First-principles data

Li2CaMgCl6 in C2/m
functional: r2SCAN
E_f: -2.29 eV/atom

NaHg in Pmma, no. 51
functional: PBEsol
E_f: -0.24 eV/atom
measured: NaHg (Cmcm): formation enthalpy -43 kJ/mol, or -0.223 eV/atom (298 K)

KCrS in P4/nmm
functional: r2SCAN
E_f: -0.79 eV/atom

TmOI in P4/nmm
functional: vdW-DF-cx
E_f: -2.85 eV/atom

NaBaRh4As4 in Cmmm, no. 65
functional: r2SCAN+rVV10
E_f: -0.77 eV/atom

CdZn(SeCN)4 in P1
functional: r2SCAN
E_f: 0.17 eV/atom

AlZrF7 in Cmme
functional: r2SCAN
E_f: -3.93 eV/atom

Ra2BiF7 in Cm
functional: r2SCAN
E_f: -3.47 eV/atom

AcAlGe2 in P-3m1, no. 164
functional: r2SCAN
E_f: -0.57 eV/atom

Hf3AsSe3 in P63/m
functional: PBEsol
E_f: -1.22 eV/atom

Nb2V3Ga in Amm2
functional: r2SCAN
E_f: -0.19 eV/atom

Ti4O2N3F3 in P1
functional: r2SCAN+D4
E_f: -2.74 eV/atom

LiMnSb in P-3m1, no. 164
functional: r2SCAN
E_f: -0.41 eV/atom

CaMgPb2 in P4/mmm
functional: r2SCAN
E_f: -0.39 eV/atom

CaCuZnP2 in P3m1
functional: r2SCAN+rVV10
E_f: -0.69 eV/atom

GaAl(PO4)2 in C2, no. 5
functional: r2SCAN
E_f: -2.58 eV/atom

BaPd3Pt2 in P6/mmm, no. 191
functional: PBEsol
E_f: -0.34 eV/atom

Ga3AsP2 in I-4m2, no. 119
functional: r2SCAN
E_f: -0.49 eV/atom

rock salt InAs
functional: r2SCAN
E_f: -0.15 eV/atom
measured: InAs (ZnS type, F-43m): formation enthalpy -57.7 kJ/mol (298 K)

BaSi(BO3)2 in R-3, no. 148
functional: HSE06
E_f: -2.76 eV/atom

KInSe2 in I-42d, no. 122
functional: r2SCAN+rVV10
E_f: -1.06 eV/atom

Ra2LuSbO6 in Fm-3m, no. 225
functional: r2SCAN
E_f: -2.87 eV/atom

HoPd2Pb in P63/mmc, no. 194
functional: r2SCAN
E_f: -0.74 eV/atom

LiMgGa in Pnma, no. 62
functional: r2SCAN
E_f: -0.23 eV/atom